Simulation summary

Calculations on Li interstitial in a-WN (relaxed from the largest voids, site-averaged) with PBEsol on r²SCAN geometries (remark: not checked against measurements; a learned potential made the glass) yield a formation energy with μ_Li = E(bulk Li) of -1.25 eV.

Calculations on the aqueous cleavage of the Si-H bond of Si(OSiH3)2(SiH3)-H (a cluster model of silicon's native oxide) by F⁻ (microsolvated by 3 extra waters, 1 mol/L etchant, associative route) with LC-ωPBE-D3(BJ)/SMD//B3LYP-D4 (remark: this method missed its lab check; no saddle was found, so a constrained structure stands in for it) yield an activation free energy from the separated reactants to the first transition state (Si–F bond formation) at 25 °C of 58.1 kJ/mol.

Calculations on the reaction C4H7O2* + H* → C3H8 + CO2* at a full inhibitor layer of butanoic acid (bound by nPrCOOH + NH2* → C4H7O2* + NH3; 4.3 per nm²) on amorphous Si3N4 with 4.3 NH2 and 4.3 NH per nm² (1.16 nm² cell) with optB88-vdW//r²SCAN+rVV10 (remark: r2SCAN+rVV10 missed its lab check on layers' densities and losses; its edge-sharing tetrahedra may be unusually reactive; one patch of a glass that a learned potential made; the slab has a lower form) yield an activation barrier of 3.51 eV, a reaction energy before product desorption of 0.24 eV, an energy change of reaction, with the gaseous product released from the surface of 0.70 eV and a desorption energy of the gaseous by-product of 0.46 eV.

Calculations on HfO2 (Pca2₁) ((011) epitaxial film, in-plane biaxial strain +1%) with r2SCAN (remark: not checked against measurements) yield a tr(ε^S)/3 (static, relative) of 22.6, a static dielectric constant perpendicular to the film plane at constant strain of 23.4, an orientationally averaged ε_∞ of 4.70, a long-axis (a) static dielectric constant, strain-clamped of 19.9, a low-frequency dielectric constant along [010], clamped cell of 24.6 and a clamped static relative permittivity along the polar axis c of 23.4.

With ωB97M-V//ωB97X-D3(BJ), we obtain for gaseous YCp2 (name: bis(cyclopentadienyl)yttrium) (remark: spin-contaminated) an Y 5s weight in the excess-electron MO of the relaxed anion of 47 %, an Y 4d weight in the excess-electron MO of the relaxed anion of 35 %, a C 2p weight in the excess-electron MO of the relaxed anion of 5 %, a weight of the relaxed anion's excess-electron orbital outside the span of the occupied free-atom shells of 13 % and an rms radius of the anion orbital holding the extra electron after geometry relaxation of 2.6 Å.

With HSE06 (relaxed in HSE06) + transition-state theory with r²SCAN prefactors, we obtain for interstitial H in amorphous In-Ga-Zn-O with an In:Ga:Zn atomic ratio of 1:1:2 (mean of the values at the individual sites) (remark: a learned potential made the glass; not checked against measurements; in r2SCAN it would probably ionise first at some sites) a log10 of the hop rate (s⁻¹) for the lowest-barrier H jump between metal atoms, charge state -1, 100 °C of 2.5, a log10 of the hop rate (s⁻¹) for the lowest-barrier H jump between metal atoms, charge state -1, 250 °C of 5.6 and a log10 of the hop rate (s⁻¹) for the lowest-barrier H jump between metal atoms, charge state -1, 400 °C of 7.3.

Calculations on the band of the wag of NH2 bonded to two Mo (one mode per cell) at the reacting site after the step NH3 → NH2* + H* (NH3 dissociates at a bond to H) on bare Mo(110) (1.1 nm² cell) with PBEsol (remark: such values missed their lab check in r2SCAN+rVV10; the product may have lower forms) yield a band position (harmonic approximation) of 687 cm⁻¹.

Calculations on the reaction N(CH3)2* → CH3NCH2* + H* on N-terminated ε-TaN(10-11) with optB88-vdW//rev-vdW-DF2 (remark: the same calculation in rev-vdW-DF2 missed its lab check) yield an energy barrier for the surface reaction from the adsorbed initial state of 1.00 eV.